Calculated properties

Compound & Symmetry & Theory & Formation energy [eV/atom] \\
\hline
orthorhombic CuAuTa$_{2}$Se$_{5}$ (copper gold tantalum selenide) & Cmcm, no. 63 & r2SCAN+rVV10 & -0.48 \\
triclinic Re$_{3}$HSe$_{4}$ & P$\bar{1}$, no. 2 & r2SCAN+rVV10 & -0.35 \\